HgCrTeO6 (P312)
functional: r2SCAN
E_f: -1.27 eV per atom

Ba(OH)I (P63mc, no. 186)
functional: HSE06+D3
E_f: -2.03 eV per atom

CaWN3 (C2/m)
functional: r2SCAN
E_f: -0.80 eV per atom

Pr3GaSe2 (C2/m)
functional: r2SCAN
E_f: -1.66 eV per atom

Mg2CdO3 (P-3m1, no. 164)
functional: r2SCAN
E_f: -2.36 eV per atom

ordered GdI0.5Cl2.5 (Pm, no. 6)
functional: r2SCAN
E_f: -2.42 eV per atom

CoP2O6 (C2/c)
functional: r2SCAN+U
E_f: -2.23 eV per atom

Ruddlesden-Popper Sr3Fe2O6 (I4/mmm)
functional: r2SCAN
E_f: -2.52 eV per atom
measured: formation enthalpy = -684.6 kcal/mol (298 K)

CdTe
functional: r2SCAN
E_f: -0.57 eV per atom
measured: formation enthalpy = -24 kcal/mol (300 K)

Ti3Ga2Al3 (Pmmm)
functional: r2SCAN
E_f: -0.47 eV per atom

CsSmSe4 (P4/nbm, no. 125)
functional: r2SCAN+rVV10
E_f: -1.40 eV per atom

Nb5W (Cmmm, no. 65)
functional: r2SCAN
E_f: -0.01 eV per atom